At the r²SCAN level, Ni_i in GaN (q = 0) (remark: such values missed their lab check) shows an initial-state N 1s core-level binding-energy shift relative to the perfect crystal (single atom 1.9 Å from the defect center, lower value of the 2 inequivalent sites at that distance) of -0.25 eV, a N 1s BE(defective) − BE(pristine), initial state only, single atom, higher-valued of 2 kinds of site at 1.9 Å from the defect centre of 0.09 eV, an initial-state ΔBE(N 1s) vs. defect-free crystal (single atom at r = 2.3 Å from defect center) of 0.11 eV, an initial-state ΔBE(N 1s) vs. defect-free crystal (single atom at r = 2.8 Å from defect center) of -0.03 eV, an initial-state ΔBE(N 1s) vs. defect-free crystal (single atom at r = 3.1 Å from defect center) of -0.11 eV and an initial-state ΔBE(N 1s) vs. defect-free crystal (single atom at r = 3.2 Å from defect center) of -0.06 eV.